Computed values

PBEsol predicts that CsLi2Sb in R-3m (remark: without LO-TO splitting) has a top zone-centre optical mode of 386 1/cm.